First-principles data

Calculations on AuZrSb (Pnma, no. 62) with PBEsol yield a ΔH$_{f}$ of -0.47 eV atom⁻¹.

With rev-vdW-DF2, we obtain for In$_{4}$Pd$_{2}$Sc$_{3}$ (P$\bar{6}$, no. 174) a ΔH$_{f}$ of -0.64 eV atom⁻¹.

Calculations on Zn$_{2}$Pt$_{3}$V (P4/mmm, no. 123) with r2SCAN yield a ΔH$_{f}$ of -0.62 eV atom⁻¹.

Calculations on In$_{3}$MgCd$_{4}$ (R$\bar{3}$m, no. 166) with HSE06 yield a ΔH$_{f}$ of 0.05 eV atom⁻¹.

Calculations on Ni$_{3}$Te$_{2}$ (Cmcm, no. 63) with PBEsol yield a ΔH$_{f}$ of -0.16 eV atom⁻¹.

With PBEsol, we obtain for Cu$_{4}$AgPt$_{3}$ (P2/m, no. 10) a ΔH$_{f}$ of -0.08 eV atom⁻¹.

Calculations on Cu$_{4}$HfMg (F$\bar{4}$3m, no. 216) with r2SCAN yield a ΔH$_{f}$ of -0.14 eV atom⁻¹.

Calculations on Ag$_{4}$Cu$_{4}$Rh (I4/mmm, no. 139) with r2SCAN yield a ΔH$_{f}$ of 0.15 eV atom⁻¹.

With PET-OMat-S (machine-learned potential), we obtain for Co$_{4}$Pt$_{7}$ (P$\bar{1}$, no. 2) a ΔH$_{f}$ of -0.06 eV atom⁻¹.

With PET-MAD-S 1.6 (machine-learned potential), we obtain for ScCd$_{2}$CuTe$_{4}$ (I$\bar{4}$2m, no. 121) a ΔH$_{f}$ of -0.68 eV atom⁻¹.

Calculations on UFe4B (P6/mmm) with PBEsol (remark: doubtful) yield a ΔH$_{f}$ of -0.21 eV atom⁻¹.

With PBEsol, we obtain for KB2BiO6 (R-3) a ΔH$_{f}$ of -1.89 eV atom⁻¹.

With WC, we obtain for LaLiO$_{2}$ (R$\bar{3}$m, no. 166) a ΔH$_{f}$ of -2.67 eV atom⁻¹.

Calculations on CuPAsN (I2$_{1}$2$_{1}$2$_{1}$, no. 24) with PBEsol yield a ΔH$_{f}$ of 0.08 eV atom⁻¹.

With r2SCAN, we obtain for Ti2Ta2Ru2Co3Ni3 (R3m) a ΔH$_{f}$ of -0.19 eV atom⁻¹.

With MACE-MPA-0 (machine-learned potential), we obtain for GeTi$_{4}$C$_{4}$Sn (I$\bar{4}$, no. 82) a ΔH$_{f}$ of 0.18 eV atom⁻¹.